According to rVV10, a Sb atom occupying a Te lattice site (Sb$_{\mathrm{Te}}$) (site 2 of 4) in trigonal WMo$_3$Se$_4$Te$_4$ (space group P3m1) (sublattice concentration 1/12) (remark: doubtful) has a net spin magnetic moment per cell of 0.484 Bohr magnetons and a largest local magnetic moment (spin contribution) of 0.057 Bohr magnetons.